Computed values

We ran PBEsol ΔSCF on r²SCAN+rVV10 geometries on a surface Ta atom (bonded to 10 Ta, and to 2 F of the adsorbate; 0.1 Å above the adsorbate-free surface's top heavy atom) beside reacted XeF2 (split into Xe (with no bond to the surface) and 2 × F (on Ta)) on adsorbate-free Ta (110) facet (coverage 0.81 per nm²) (remark: its lab check passed, but had no case like this; other products may be lower) and found that its Ta 4f7/2 binding energy (referenced to the Fermi level, calibrated to one measured line) is 22.39 eV and its Ta 4f7/2 core-level shift with respect to the substrate line is 0.83 eV.